Calculated properties

compound & symmetry & system & functional & remark & result \\
\hline
dissociative (e,2e) reaction of gas-phase CoHF$_2$ leading to neutral CoF$_2$ and the H⁺ ion & - & - & CCSD(T)//ωB97X-D3(BJ) & not checked against measurements; spin-contaminated & reaction threshold energy from thermochemistry at 0 K 14.91 eV \\
monoclinic hafnium oxide & - & substitutional tin on the hafnium site ($\mathrm{Sn_{Hf}}$), uncharged defects at 1E20/cm3, mean over crystal directions & PBEsol (partly with r²SCAN force constants) + T-matrix and Boltzmann transport & the same calculation in r2SCAN missed its lab check; the host's anharmonic force constants fit less well than usual & relative lowering of the 300 K lattice thermal conductivity 4.6 %; defect contribution to the thermal resistivity at 300 K 3.6 m K/kW \\
the sublimation 1/2 In2(C7H10F6NO2)2(Me)4(s) → InC9F6H16NO2(g) (C7H10F6NO2 has SMILES COCCNCC([O-])(C(F)(F)F)C(F)(F)F) & - & molecular crystal, space group P21/c, 2 formula units per primitive cell & rev-vdW-DF2 & this method missed its lab check on differences between like compounds; this functional's sublimation energies depend on the pseudopotentials & energy of sublimation in the static-lattice approximation 134.9 kJ/mol; molar enthalpy of sublimation at T = 298 K 127.7 kJ/mol \\
ZB AlN containing 16.7% magnesium and 16.7% silicon (cation basis) & - & zero external stress, random alloy modelled by one Al$_{32}$Mg$_8$Si$_8$N$_{48}$ SQS & HSE06 on r²SCAN+rVV10 geometries & not checked against measurements & energy relative to the wurtzite phase 28.5 meV per formula unit \\
bare Mo(110) slab & - & tricarbonyl(cycloheptatriene)molybdenum adsorbed on a full inhibitor layer of butanal (bound by butanal → C4H7O* + ½ H2; 5.9 per nm²), less one molecule per cell,, lateral cell area: 1.54 nm² & transition-state theory on rev-vdW-DF2//r²SCAN+rVV10 & not checked against measurements; with estimated vibrations & log10 of the rate coefficient for molecular desorption in s⁻¹ at 150 °C 12.8 \\
Ru(0001)-(2×2) with 0.25 ML of O in hcp sites & - & surface Ru atom (bonded to O and 9 Ru, and to 2 C of the adsorbate; 0.9 Å below the adsorbate-free surface's top heavy atom) beside intact adsorbed CoCp(CO)2, adsorbate coverage of 0.99 per nm² & r²SCAN ΔSCF on r²SCAN+rVV10 geometries & its lab check passed, but had no case like this & ruthenium 3d5/2 electron binding energy below the Fermi level after calibration against a single experimental peak 280.19 eV; Ru 3d5/2 core-level shift with respect to the substrate line 0.20 eV; Ru 3d5/2 initial-state shift vs. the substrate line 0.24 eV; final-state term of ΔE$_B$(Ru 3d5/2) relative to the substrate peak -0.04 eV \\
bare Cu(111) & - & isopropoxodimethylaluminium adsorbed on a full inhibitor layer of acetic acid (bound by AcOH → C2H3O2* + ½ H2; 6.7 per nm²), less one molecule per cell,, 1.48 nm² cell & rev-vdW-DF2//r²SCAN+rVV10 & not checked against measurements & molecular adsorption energy (negative if bound) -0.97 eV \\
gaseous SbClBr2 & - & name: dibromochloroantimony & CCSD(T)//ωB97X-D3(BJ) & not checked against measurements & vertical ionization energy 10.11 eV; IE_ad 10.02 eV; EA_vert 0.55 eV; EA (adiabatic) 1.97 eV; negative-ion vertical detachment energy 3.63 eV \\
low quartz (silica) & - & substitutional iron on the silicon site ($\mathrm{Fe_{Si}}$), total magnetic moment 3 μB for q = +1 and 4 μB for q = 0 & r²SCAN + one-dimensional multiphonon theory with HSE06 coupling & from an extrapolated curve; such values missed their lab check badly, and real capture can be far faster & direct multiphonon hole capture cross-section at 300 K, charge state 0 3.2e-16 cm² \\
MnP-type NiSi & Pnma & C migration by the interstitial mechanism, path: the lowest for long-range travel along one line & DFT-r2SCAN & not checked against measurements & diffusion energy barrier 1.00 eV \\
gaseous CBr3I & - & name: tribromoiodomethane & r²SCAN-D4//ωB97X-D3(BJ) & this method's mean absolute error is over its lab check's limit & vertical ionization energy 9.17 eV \\
a shorted capacitor of wurtzite Al0.67Sc0.33N (0001) between Al(111) electrodes & - & 8 cation planes thick, ordered alloy with zigzag chains of the rarer cation, fcc Al strained to fit the film, abrupt single-domain model, with 1/3 N added for each outermost cation at its top interface, polarized away from the top interface, planes counted from the interface that the polarization points away from & r²SCAN+rVV10 & not checked against measurements; an electrode reconstructed & average cation Bader charge in cation layer 7 2.23 e; average cation Bader charge in cation layer 8 2.05 e \\
amorphous In-Zn oxide (In:Zn = 5:1) & - & O atom (neighbours Zn at 2.05 Å (which has 5 O), In at 2.17 Å (4 O), In at 2.22 Å (4 O), In at 2.23 Å (5 O); 1.99 Å from the defect) at an O vacancy (charge +1; the missing O was bonded to 2 In and 1 Zn; nearest metals In at 1.6 Å, Zn at 2.1 Å, In at 2.5 Å, In at 2.6 Å and Zn at 2.7 Å) & DFT-r2SCAN & not checked against measurements; a learned potential made the glass; it may ionize in a larger cell; this form is never the stable one in HSE06 & isotropic component of the ¹⁷O hyperfine tensor -88.0 MHz; ¹⁷O HFC tensor principal value of least magnitude -72.0 MHz; ¹⁷O HFC tensor principal value of intermediate magnitude -73.0 MHz; largest-magnitude principal component of the oxygen-17 hyperfine interaction -118 MHz \\
HfCl$_3$ + SiH$_3$Cl abstraction channel of the gas-phase HfCl$_4$ + SiH$_3$ reaction & - & - & PW6B95-D3(BJ)//ωB97X-D3(BJ) & the same calculation in ωB97M-V missed its lab check on activation energies; the saddle lies below the separated products; strong spin-orbit coupling is left out & enthalpy of the doublet transition state relative to the separated reactants at 298 K 27.5 kJ/mol \\
gaseous TaCl3(NEtMe) & - & name: trichloro(ethylmethylamido)tantalum & ωB97M-V//ωB97X-D3(BJ) & a ground state's spin is unsure; spin-contaminated & energy change of the anion on relaxation from the neutral geometry -0.40 eV \\
antipolar orthorhombic (Pbca) ZrO2 with Al on 9.38% of the cation sites and V on 9.38% of the cation sites & - & stress-free, one quasi-random Zr26Al3V3O64 cell & r²SCAN+rVV10 & - & Al effective coordination number 4.9; d$_{mean}$(Al), bond length 1.905 Å; Zr effective coordination number 6.7; d$_{mean}$(Zr), bond length 2.139 Å; V effective coordination number 4.2; d$_{mean}$(V), bond length 1.807 Å \\
gaseous Te(SH)2 & - & - & PBE0-D3(BJ) & - & magnitude of the dipole moment 0.48 D; highest occupied molecular orbital (HOMO) energy -6.77 eV; calculated energy difference between the LUMO and the HOMO 4.97 eV; ZPE correction to the electronic energy 50.2 kJ/mol; S°_298 324 J/(mol K); harmonic ν̃ of the most intense IR band 351 cm^-1 \\
As DB [one Al, one Ga, one In back-bonded] near the Al$_2$O$_3$/As-terminated In$_{0.5}$Ga$_{0.5}$As(001) interface & - & 1.0 Å into the In0.5Ga0.5As from interface 2, the lower As-terminated (001) face of In0.5Ga0.5As against Al2O3, total charge +1, reaction: As-H + H on an anion → bare As + H2 & HSE06 + transition-state theory with a kT/h prefactor & one path at one site in one model; the bonds that change differ from those named; an end point may not be fully relaxed; more than one step, with one saddle converged; a lower spin state wasn't relaxed; not checked against measurements & common logarithm of the zero-point-corrected back-reaction rate in s⁻¹ at 125 °C 3.6; common logarithm of the zero-point-corrected back-reaction rate in s⁻¹ at 400 °C 7.6 \\
reaction cyclo[C(CH2CH3)CH2CH2CHCH]* → EtCpH* + H* on Rh(111) & - & EtCpH: 1-ethylcyclopentadiene & rev-vdW-DF2 & - & breaking C-H bond distance at the TS 1.35 Å; TS imaginary mode frequency with a frozen slab (absolute value) 414 cm^-1; net adsorbate charge at the transition state from Bader analysis -0.10 e; ΔZPE‡ (forward) -0.11 eV \\
protolytic elimination of HF from RuF₅ + N₂H₄ to form Ru(NH₂NH)F₄ in the gas phase & - & - & transition-state theory with Eckart tunneling on ωB97M-V//ωB97X-D3(BJ) & this method missed its lab check on rates; in ωB97M-V at 300 °C it's limited by collisions, so only an upper bound; needs a change of spin, so may be far slower; overstated, as the saddle lies below the reactants & base-10 logarithm of the bimolecular rate constant in cm³/(molecule·s) at 100 °C for the quartet pathway in the high-pressure limit -9.4; base-10 logarithm of the bimolecular rate constant in cm³/(molecule·s) at 200 °C for the quartet pathway in the high-pressure limit -9.3; base-10 logarithm of the bimolecular rate constant in cm³/(molecule·s) at 300 °C for the quartet pathway in the high-pressure limit -9.3; base-10 logarithm of the bimolecular rate constant in cm³/(molecule·s) at 400 °C for the quartet pathway in the high-pressure limit -9.2 \\
Ruddlesden-Popper form of Sr$_3$Zr$_2$O$_7$ & - & (001) film at -2% biaxial strain, space group Cmc21, the ideal Ruddlesden-Popper cell's axes a ≤ b & r²SCAN+rVV10 & not checked against measurements & mean polar off-centring of zirconium along the a axis 0.007 Å; polar displacement parallel to b averaged over zirconium sites 0.007 Å; mean Zr polar displacement along the c axis 0.000 Å; ionic contribution to the polarization based on formal charges 3.3 μC/cm² \\
4H-silicon carbide & - & nickel at an interstitial site ($\mathrm{Ni_{i}}$), ground-state configuration in each charge state & DD-r²SCAN & not checked against measurements & (+/0) charge transition level above the VBM 0.81 eV; ∂(ε(+1/0) − E$_{VBM}$)/∂P -7 meV/GPa; pressure coefficient of the depth of the (+1/0) charge transition level below the conduction band edge 10 meV/GPa \\
Ruddlesden-Popper form of Sr$_4$Ti$_3$O$_{10}$ & - & stress-free, space group Cmce & DFT-PBEsol & not checked against measurements & min. optical phonon freq. at Γ (34 atoms/cell, no NAC) 33 cm^-1; frequency of the hardest optical Γ mode in the 34-atom cell with no LO-TO correction 816 cm^-1 \\
O-site co-substituted CaTiO$_3$ perovskite (1 N + 1 F, 8-f.u. cell) & - & 0 K clamped monodomain response, lowest-energy atomic arrangement found, zero-stress geometry in P1, axes a$_{pc}$ ≤ b$_{pc}$ ≤ c$_{pc}$ & r²SCAN+rVV10 with PBEsol's Born charges and ε∞ & this method missed its lab check; functionals disagree on how polar it is; the cell is polar, so this may be a frozen ferroelectric's response; r2SCAN+rVV10 overestimates undoped CaTiO3's permittivity & ⟨ε$_s$⟩ 148; ε$_s$ along a 114; static ε$_r$ along b 159; c-axis static dielectric constant 170 \\
tetragonal HfO$_2$ (P42/nmc) whose cation sites are 6.25% Y and 6.25% Sc and whose O sites are 3.12% vacant for charge compensation & - & zero external stress, random alloy modelled by one Hf$_{28}$Y$_2$Sc$_2$O$_{62}$ SQS & DFT-r2SCAN & the same calculation in r2SCAN+rVV10 missed its lab check; the tetragonal cell is distorted, and is tetragonal only on average & energy relative to the polar orthorhombic Pca2_1 phase -5.5 meV per formula unit \\
gas-phase dissociation AlMePh → AlPh + CH3 & - & - & B2GP-PLYP-D3(BJ)//ωB97X-D3(BJ) & not checked against measurements & bond strength (BDE, 0 K) 1.84 eV \\
perovskite cell of 4 SrTiO$_3$ units with co-substitution of 1 Sr by La and 1 Ti by Al & - & lowest arrangement found, (110) film at -2% biaxial strain, space group Pm & HSE06 on r²SCAN+rVV10 geometries & not checked against measurements; for one orientation of the dopants; its symmetry isn't settled & calculated band gap 3.42 eV \\
non-crystalline Ta$_2$O$_5$ with 4.7 surface OH groups per square nanometer & - & tricarbonyl(trimethylenemethane)ruthenium adsorbed on a full inhibitor layer of butanethiol (bound by BuSH + OH* → C4H9S* + H2O; 3.1 per nm²), less one molecule per cell,, A = 1.27 nm², P = 10 Pa & transition-state theory on ωB97M-V//r²SCAN+rVV10 & not checked against measurements; one patch of a glass that a learned potential made; the slab has a lower form; with estimated vibrations & log10 θ$_{mol}$,eq (fractional, non-reactive) at 250 °C -4.3 \\
reaction Ni(dmap)2* → Ni(dmap)* + dmap* on Si-terminated NiSi2(111) & - & dmap: 1-dimethylamino-2-propoxide & r²SCAN+rVV10//rev-vdW-DF2 & the same calculation in rev-vdW-DF2 missed its lab check & forward barrier E$_a$,fwd, referenced to the adsorbed reactant 0.48 eV; transition-state level on the energy profile, with the gas-phase reactant as zero -1.24 eV \\
gas-phase EI fragmentation AlF$_3$(C$_2$H$_4$) + e⁻ → [AlF$_2$(C$_2$H$_4$)]⁺ + F + 2e⁻ & - & - & ωB97M-V//ωB97X-D3(BJ) & not checked against measurements & reaction threshold energy from thermochemistry at 0 K 13.59 eV \\
Mg-for-Ga substitution at the (10$\bar{1}$0) 180° domain wall of wurtzite-structure GaN & - & inversion boundary IDB* with zigzag structure, defect with q = -1, periodic wall area 99 Å² per defect & HSE06 on r²SCAN+rVV10 geometries & not checked against measurements; uncorrected for its images' field, which can attract the wall & energy of attraction between the defect and the domain wall (negative if they repel) 0.095 eV; magnitude of the energy change of the defect from one domain to the other 0.000 eV \\
gas-phase dissociative electron attachment e⁻ + AsH(tBu) → As(tBu) + H⁻ & - & - & PBE0-D3(BJ)//ωB97X-D3(BJ) & not checked against measurements & reaction threshold energy from thermochemistry at 0 K 2.27 eV \\